According to rev-vdW-DF2, Hf(HCl)(NH)Cl2 adsorbed on HfN(100) exposing both Hf and N atoms (remark: this method missed its lab check) has a formation energy (against Hf(s), HCl(g), NH3(g) and H2(g)) of -6.32 eV. According to PBEsol + Boltzmann transport, Al-terminated θ-CuAl2(110) with a flat, clean surface ((Cu) subsurface layer 0.77 Å below the top layer as cut, p(1×1) cell) (remark: the same calculation in r2SCAN missed its lab check on pure metals) has a diffuseness 1 - p of electron scattering (share of drift momentum lost, 0 if specular) of 0.242, an added resistivity times thickness per surface of a thick film (averaged over current directions) of 3.02 μΩ cm nm, an added resistivity times thickness per surface of a thick film (current along [001]) of 2.04 μΩ cm nm, an added resistivity times thickness per surface of a thick film (current along [1-10]) of 4.00 μΩ cm nm, a diffuseness 1 - p of electron scattering (share of drift momentum lost, 0 if specular) (before relaxation) of 0.337 and an added resistivity times thickness per surface of a thick film (if it were fully diffuse) of 12.49 μΩ cm nm. At the r²SCAN+rVV10 level, an O vacancy near the interface of amorphous HfO2 on amorphous Al2O3 (0.1 Å into the amorphous Al2O3 from interface 1, total charge 0, reaction: the O vacancy + H2 → 2 H on its cations) (remark: one path at one site in one model; may include a change elsewhere in the stack; not checked against measurements) shows an energy of the final state relative to the neutral site alone and H2 in the gas of -1.93 eV. At the RPBE//rev-vdW-DF2 level, the decomposition of chemisorbed or physisorbed CH3NCH2 to surface-bound CH3NCH and H on N/Ti-terminated TiN(100) (remark: not checked against measurements) shows a reaction energy (each species adsorbed separately) of 0.66 eV. According to ωB97M-V//ωB97X-D3(BJ), the gas-phase dissociation SiHF2I⁺ → SiHFI + F⁺ (remark: not checked against measurements) has a dissociation energy at 0 K of 14.17 eV. According to r²SCAN with semicore states, an In atom (bonded to 4 O at 2.01 to 2.10 Å) in InGaZnO4 (amorphous, low density, 4.75 g/cm³) (melt-quench model no. 2, without defects) (remark: such values missed their lab check, which had only other elements; a learned potential made the glass) has a quadrupole coupling C_Q of ¹¹⁵In of -132 MHz. According to optB88-vdW//rev-vdW-DF2, the reaction SiH3F* → SiH2F* + H* on Si/Ti-terminated C54-TiSi2(131) (axes a < b < c) (remark: the same calculation in rev-vdW-DF2 missed its lab check) has an activation barrier from the adsorbed reactant of 0.12 eV and an energy of the transition state relative to the gas-phase reactant of -1.09 eV. According to harmonic transition-state theory on rev-vdW-DF2, the reaction AlH2(acac)* → AlH(acac)* + H* on Ir(111) (acac: acetylacetonate) (remark: this method missed its lab check on barriers) has a log10 of the backward rate constant in s⁻¹ (300 °C, per site at unit coverages) of 12.4 and a log10 of the reaction probability per collision from the gas (300 °C) of 0.0. According to r2SCAN, an In atom (neighbours O at 2.08, 2.13, 2.27, 2.29 and 2.32 Å; H at 1.95 Å; nearest metal Zn at 3.18 Å; 1.95 Å from the defect) at an O vacancy holding one H (charge +1; as H on metal; the missing O was bonded to 4 In; nearest metals In at 2.1 Å, In at 2.3 Å, In at 2.3 Å, In at 2.5 Å and Ga at 3.5 Å) in amorphous indium gallium zinc oxide with an atomic ratio of In:Ga:Zn = 3:1:2 (remark: such values missed their lab check, which had only other elements; a learned potential made the glass) has a quadrupole coupling C_Q of ¹¹⁵In of 256 MHz and a field-gradient asymmetry η of 0.70. At the rev-vdW-DF2 level, the HCO/Ru(0001) adsorption system (remark: some starts fell apart, so it may be short-lived) shows a net Bader charge on the adsorbate of -0.59 e, a work function change on adsorption (one adsorbate per 1.02 nm²) of -0.16 eV and a highest harmonic wavenumber of the adsorbate of 2925 cm-1. At the r2SCAN level, an O atom (bonded to 4 In; 3.68 Å from the defect) at an O vacancy holding one H (charge +1; as H on metal; the missing O was bonded to 3 In; nearest metals In at 2.2 Å, In at 2.2 Å, In at 2.3 Å, In at 3.8 Å and In at 3.8 Å) in In2O3 in the amorphous state (remark: such values missed their lab check; a learned potential made the glass) shows a quadrupole coupling C_Q of ¹⁷O of -3.17 MHz and a field-gradient asymmetry η of 0.79. At the rev-vdW-DF2//r²SCAN+rVV10 level, the reaction 1/2 S2(g) → S(surface) on initially bare Cu(111), after adsorbing 9.1 S per nm² (0.66 nm² cell) (remark: r2SCAN+rVV10 missed its lab check; a rebuilt layer, which a real surface needn't reach) shows a mean reaction energy (from zero up to this coverage) of -1.65 eV and a mean reaction energy (from 6.1 per nm² up to this coverage) of -1.12 eV. At the PBEsol ΔSCF on r²SCAN geometries level, a pair made of a silicon-on-nitrogen antisite defect and an oxygen substitutional on nitrogen in beta-silicon nitride (charge -2, on the N site with 3 Si at 1.73 to 1.74 Å, atom: N with 3 Si at 1.68 to 1.90 Å, 2.4 Å from the defect) (remark: such values missed their lab check) shows a core-level N 1s binding-energy shift (relative to the same site in the perfect crystal) of -1.69 eV and a core-level N 1s binding-energy shift (relative to the mean over N's sites in the perfect crystal) of -1.59 eV. According to PBEsol, HfO2:In (Pca2₁, 6.25% cation-site substitution, 1.56% of O sites vacant for charge balance) ((001) film, -2% biaxial strain, Hf30In2O63 SQS cell, single domain, axis 1 = long axis, axis 3 ∥ P (fluorite reference)) (remark: not checked against measurements) has an elastic constant C44 of 88 GPa, an elastic constant C55 of 93 GPa and an elastic constant C66 of 133 GPa. According to r²SCAN+rVV10, the etch step *NH + HCl(g) → Cl (on 1 Ga) + *NH-H (HCl splitting its H-Cl bond) on F/H-terminated GaN(10-10) (one F per surface Ga, one H per surface N) (simulation box with 0.99 nm² in-plane area) has a highest occupied level of the slab (before the step, relative to vacuum) of -8.09 eV, a lowest unoccupied level of the slab (before the step, relative to vacuum) of -5.20 eV and a change in the cell's outward dipole (at the transition state, from the surface before the step) of -0.07 e Å. At the binary-encounter-Bethe (BEB) theory on Hartree-Fock orbitals with an ωB97M-V threshold level, gaseous ZnMe(GeH3) (name: (germyl)(methyl)zinc) (remark: not checked against measurements) shows a total electron-impact ionization cross section at 10 eV of 0.187 Å², a total electron-impact ionization cross section at 12 eV of 0.644 Å², a total electron-impact ionization cross section at 15 eV of 2.20 Å², a total electron-impact ionization cross section at 20 eV of 4.79 Å², a total electron-impact ionization cross section at 30 eV of 8.10 Å² and a total electron-impact ionization cross section at 50 eV of 10.4 Å². At the LAK level, La-substituted Si site in an a-SiO2 stack with Ru(0001) electrodes on both sides and 1.1 more O per square nanometre (N = 10.5×10¹³ cm⁻², a-SiO2 site coordinated to 4 O, 9.6 Å from the electrode's outermost plane at interface 1) (remark: one site in one model; a lone defect's would differ; not checked against measurements) shows a formation energy at the electrode's Fermi level (against double hcp La and Si) of 1.36 eV. According to binary-encounter-Bethe (BEB) theory on Hartree-Fock orbitals with an ωB97M-V threshold, gaseous Y(SH) (name: (sulfanyl)yttrium) (remark: not checked against measurements; Hartree-Fock's electronic state may differ from DFT's) has a peak total electron-impact ionization cross section of 10.7 Å² and an electron energy at the peak of the ionization cross section of 48 eV. At the B2GP-PLYP-D3(BJ)//ωB97X-D3(BJ) level, gaseous FeO(OH)2 (name: dihydroxooxoiron) (remark: not checked against measurements; spin-contaminated; a ground state's spin is unsure) shows an adiabatic ionization energy of 9.80 eV. At the r2SCAN level, a pair made of an interstitial hydrogen atom and an aluminum substitutional on gallium in beta-gallium oxide in C2/m, #12 (charge +1, on the Ga site with 6 O at 1.94 to 2.08 Å, atom: Ga with 4 O at 1.81 to 1.94 Å, 2.3 Å from the defect) shows a Bader charge of Ga (ground state) of 1.91 e and a change in the Bader charge of Ga (from the perfect crystal) of 0.00 e. At the r²SCAN with semicore states level, an In atom (bonded to 7 O at 2.09 to 2.58 Å) in amorphous In-Ga-Zn oxide (In:Ga:Zn = 10:1:1) (defect-free, quenched sample 3) (remark: such values missed their lab check, which had only other elements; a learned potential made the glass) shows a quadrupole coupling C_Q of ¹¹⁵In of -236 MHz. At the r²SCAN ΔSCF on HSE06 geometries level, a Si atom (bonded to 3 O at 1.58 to 1.65 Å and 1 Si at 2.30 Å; 1.6 Å from the defect's centre; 2.1 Å into the amorphous SiO2 from the interface) at an O vacancy (charge 0; 3.5 Å into the amorphous SiO2 from the interface) in a stack of monoclinic HfO2(001) on amorphous SiO2 (remark: atoms' shifts narrowly missed their lab check; one small model of the interface; the frozen core made Si's shifts 12% too large in test molecules) shows a core-level Si 2p binding-energy shift (relative to the same atom without the defect) of -0.62 eV. According to transition-state theory on r²SCAN+rVV10, dichlorobis(cyclopentadienyl)hafnium adsorbed on a full inhibitor layer of aniline (bound by aniline + OH* → C6H6N* + H2O; 4.2 per nm²), less one molecule per cell, on amorphous HfO2 surface with an OH density of 6.7 nm⁻² (1.19 nm² of surface per supercell) (remark: not checked against measurements; one patch of a glass that a learned potential made; with estimated vibrations) has a Arrhenius activation energy of molecular desorption (250 °C) of 0.79 eV, a log10 of the prefactor of molecular desorption in s⁻¹ (250 °C) of 17.6, a log10 of the rate constant of molecular desorption in s⁻¹ (150 °C) of 8.2, a log10 of the rate constant of molecular desorption in s⁻¹ (250 °C) of 10.0 and a log10 of the rate constant of molecular desorption in s⁻¹ (350 °C) of 11.2. According to LAK on r²SCAN geometries, an O atom (bonded to 1 In, 1 Ga and 2 Zn at 1.87 to 2.45 Å) in amorphous indium gallium zinc oxide with an atomic ratio of In:Ga:Zn = 2:1:3 (melt-quench model no. 2, without defects) (remark: such values missed their lab check; a learned potential made the glass; the sign means little, as η is near 1) has a quadrupole coupling C_Q of ¹⁷O of -4.21 MHz. At the B3LYP-D4/C-PCM level, the first intermediate in the aqueous cleavage of the Si-O bond of SiF3-OSi(OH)3 (a cluster model of SiO2) by water (3 further explicit waters, in pure water, associative path; at this point: adduct) shows a Si-O distance (bond to the leaving group) of 1.627 Å. According to r²SCAN ΔSCF on r²SCAN+rVV10 geometries, a surface O atom (bonded to Si, and to Al of the adsorbate; level with the adsorbate-free surface's top heavy atom; one of 2 alike) beside the adsorbed product of the step O-H* + O-AlEt2* → (O)2AlEt* + C2H6 (earlier: AlEt3 monomer binds at O-H and loses Et as C2H6) on OH-terminated amorphous SiO2 (4.1 OH nm⁻²) (adsorbate coverage of 0.69 per nm²) (remark: its lab check passed, but had no case like this; one small patch, and a learned potential made the glass; the surface is metastable, as it has a lower form; the product may have lower forms) has a core-level O 1s binding energy (from the vacuum level of the adsorbate-free surface, calibrated to one measured line) of 537.64 eV, a core-level O 1s binding-energy shift (relative to the substrate's own line) of -0.56 eV, an initial-state part of the O 1s shift (relative to the substrate's own line) of -0.65 eV and a final-state (screening) part of the O 1s shift (relative to the substrate's own line) of 0.09 eV. According to B2GP-PLYP-D3(BJ)//ωB97X-D3(BJ), gaseous Ru(Me-amd)(CO)2⁺ (singlet, cation of: dicarbonyl(N,N'-dimethylacetamidinato)ruthenium) (remark: a ground state's spin is unsure) has an electronic energy of the triplet relative to the singlet of 0.25 eV. At the r2SCAN level, tantalum nitride (TaN) in P-6m2, #187 (WC-type, (0001)[1-100] shear under a constant hydrostatic pressure of 8 GPa, other stress components relaxed, stress and strain relative to the hydrostatic state) shows a true shear stress (at 1.4% shear strain) of 3.78 GPa, a true shear stress (at 3.5% shear strain) of 9.39 GPa, a true shear stress (at 7% shear strain) of 18.3 GPa, a true shear stress (at 10.5% shear strain) of 25.9 GPa, a true shear stress (at 14% shear strain) of 30.9 GPa and a true shear stress (at 16.4% shear strain) of 31.8 GPa. At the one-shot HSE06 on r²SCAN+rVV10 orbitals and geometries level, an unsupported (011) nanosheet comprising 8 cationic layers of orthorhombic Pca21-ZrO2 (polar axis along c, 3 O per surface replaced by 2 F each, per 38 Å² cell) (remark: not checked against measurements) shows an energy of the crystal that it was cut from relative to the bulk monoclinic (P21/c) phase of 62.4 meV per cation. At the PBEsol on r²SCAN geometries level, an interstitial ruthenium atom in dimolybdenum carbide (Mo2C) in Pbcn, #60 (remark: not checked against measurements; a lower, disordered structure isn't counted) shows a solution energy (against bulk Ru) of 5.43 eV. At the HSE06 ΔSCF on r²SCAN geometries level, an In atom (neighbours O at 2.10, 2.11, 2.16, 2.19 and 2.20 Å; nearest metal Zn at 2.95 Å) in amorphous In-Zn oxide (In:Zn = 1:3) (defect-free, quenched sample 1) (remark: not checked against measurements; a learned potential made the glass) shows a core-level In 3d binding-energy shift (relative to its element's mean in the defect-free film) of 0.14 eV. According to RPBE//rev-vdW-DF2, adsorbed SiClCH2CHCH2 on Si-terminated NiSi2(111) (remark: the same calculation in rev-vdW-DF2 missed its lab check) has a formation energy (against CH4(g), SiH4(g), HCl(g) and H2(g)) of 2.36 eV.